{"compound": "CuNi₂(PO₄)₂", "space_group": "P-1, triclinic", "method": "r2SCAN+U", "magnetic moment per atom [Bohr magnetons per atom]": 0.00}
{"compound": "CoReCl₆", "space_group": "P312, trigonal", "method": "r2SCAN+U+rVV10", "largest local moment [μ_B]": 2.66, "spontaneous magnetization [T]": 0.00}